Computed values

reaction Ta(N(CH3)2)* → Ta(CH3NCH2)* + H* on Al-terminated Al3Ta(110)
functional: RPBE//rev-vdW-DF2
remark: this method puts whole depositions too far uphill
reaction energy (each species adsorbed separately): 0.72 eV

gas-phase dissociative ionization e⁻ + La(OMe)3 → La(OMe)2⁺ + OCH3 + 2 e⁻
functional: PBE0-D3(BJ)//ωB97X-D3(BJ)
remark: not checked against measurements
thermochemical threshold energy at 0 K: 9.21 eV

ZrO2 (polar orthorhombic Pca2₁) doped with Zn on 3.12% of the cation sublattice and charge-balanced by vacancies on 1.56% of O sites, (001) film, ε_xx = ε_yy = -2%, single SQS cell (Zr31ZnO63)
functional: LDA
remark: not checked against measurements
mean static permittivity (at fixed strain): 24.6
static permittivity normal to the film (at fixed strain): 29.0
mean optical permittivity: 5.46
static permittivity along the long axis a (at fixed strain): 20.1
static permittivity along b (at fixed strain): 24.6
static permittivity along the polar axis c (at fixed strain): 29.0

amorphous oxide of In and Ga in the atomic ratio 3:1, O atom (of a hydroxyl; neighbours Ga at 2.12 Å (which has 5 O), In at 2.23 Å (5 O), In at 2.25 Å (5 O); H at 0.989 Å; 0.99 Å from the defect) at interstitial H (charge +1; as a hydroxyl; nearest metals In at 2.4 Å, Ga at 2.6 Å, In at 2.7 Å, In at 2.9 Å and Ga at 3.2 Å)
functional: LAK ΔSCF on r2SCAN geometries
remark: a learned potential made the glass; without the cell's charged background, about 0.2 eV higher per unit of positive charge
core-level O 1s binding-energy shift (relative to its element's mean in the defect-free film): 2.36 eV